Calculated properties

tetragonal titanium niobium ruthenium boride TiNb₅Ru₁₀B₄ in P4/m, #83 by DFT (r2SCAN) => ε2^inter(3 eV) 33, ε2^inter(5 eV) 16
RaPuO4(OH)·H2O in P-1 by r²SCAN shifted to the HSE06 gap => index of refraction at 58° to the b-axis for a wavelength of 589 nm 1.79, index of refraction at 36° to the b-axis for a wavelength of 589 nm 1.99, principal refractive index at 589 nm (17° from a) 2.05
C6H7BrO3 in P212121 by r²SCAN+rVV10 => heat of formation -0.29 eV/atom
orthorhombic Y₅RhGa₂ intermetallic in Pbam, #55 by DFT (r2SCAN) => 4p-projected electron count per Ga site in the occupied bands 2.6, mean energy of the filled gallium 4p states measured from the Fermi level -1.43 eV
tetragonal strontium cobalt rhodium phosphide SrCoRhP₂ in I-4m2, #119 by DFT (r2SCAN) => log-log slope of magnetic moment versus volume 1.51, B 83.0 GPa
Ta3NbTe8 in R-3m by r²SCAN+rVV10 => heat of formation -0.42 eV/atom
monoclinic potassium thallium plutonium selenide K₃TlPu₂Se₆ in C2/m, #12 by r²SCAN+rVV10 => me* at 3° from a 5.2 m₀, electron effective mass me* along the b direction 16 m₀
Zr2TiAg in P4/mmm by DFT (r2SCAN) => hyperbolic bandwidth 0.00 eV, average interband contribution to Im(ε) in the 800–2500 nm range 46
triclinic PtC₁₀N₂H₈Cl₂F₂ in P-1, #2 by r²SCAN+rVV10 => heat of formation -0.28 eV/atom
AgGa4Se7 in Pmn21 by r²SCAN+rVV10 => μ0M 0.036 T, spin polarisation P(EF) -7 %
triclinic C₈H₆N₂O₅W in P-1, #2 by r²SCAN+rVV10 => calculated smallest direct gap including spin–orbit coupling (SOC) 2.87 eV
cubic indium vanadium oxide In₂V₂O₇ in Fd-3m, #227 by r²SCAN+U => electron effective mass for density of states calculations 0.65 m₀, effective DOS Nc (T = 300 K) 1.3e+19 per cm³, spacing of the two lowest conduction bands in the spin channel of the CBM 0.00 eV, energy of the opposite-spin conduction band minimum above the CBM 0.11 eV, hole effective mass mp* 3.8 m₀, hole DOS effective mass 6.9 m₀